Simulation summary

GGA-PBE predicts that a neutral oxygen interstitial in C15 CaAl₂ (24-atom host supercell, Al-rich regime) (remark: doubtful: it includes the strain energy of another functional's geometry) has a formation energy of -3.53 eV. GGA-PBE predicts that a neutral Se interstitial in Cd4Zn2S3Se3 in P3m1 (36-atom cell, from the pure elements) has a formation energy of 1.47 eV. r²SCAN gives the neutral zinc vacancy (site 2 of 3) in MgZn₅O₆ in R3, no. 146 (24-atom simulation cell, with respect to the elemental phases) a formation energy of 6.29 eV. GGA-PBEsol gives a neutral selenium-on-tellurium antisite defect in PtSeTe in P3m1, no. 156 (27-atom simulation cell, with respect to the elemental phases) (remark: doubtful) a formation energy of 0.06 eV. PBE+D3(BJ) gives the neutral selenium vacancy (site 2 of 3) in Hf₂Se₃Te in P3m1, no. 156 (24-atom simulation cell, with respect to the elemental phases) a formation energy of 3.98 eV. MS2 gives a neutral lithium interstitial in cubic SrTiO₃ (40-atom simulation cell, with respect to the elemental phases) (remark: doubtful: it includes the strain energy of another functional's geometry) a formation energy of 1.20 eV. PET-OMAD-S (machine-learned potential) gives the neutral germanium vacancy in GeSi₂C₂Sn in P3m1, no. 156 (24-atom simulation cell, with respect to the elemental phases) a formation energy of 1.11 eV. r²SCAN predicts that a neutral Cl interstitial in Y2PCl3 in P4/mmm (24-atom cell, from the pure elements) has a formation energy of -0.15 eV. GGA-PBEsol predicts that the neutral arsenic vacancy in Al₂PAs in R3m, no. 160 (biaxially strained by +1.2% in the (0001) plane ({111} in cubic notation), cell of 52 atoms, elemental reference states) has a formation energy of 3.96 eV. optB88-vdW predicts that a neutral aluminum-on-platinum antisite defect in fluorite-type PtAl₂ (24-atom host supercell, Al-rich regime) (remark: doubtful) has a formation energy of -0.10 eV. r²SCAN predicts that the neutral antimony vacancy (site 6 of 6) in InGa₄Al₃Sb₆As₂ in Pm, no. 6 (32-atom simulation cell, with respect to the elemental phases) has a formation energy of 3.30 eV. MACE-MPA-0+D3(BJ) (machine-learned potential) predicts that a neutral C interstitial in SnSi4C5 in R3m (30-atom cell, from the pure elements) has a formation energy of 3.29 eV.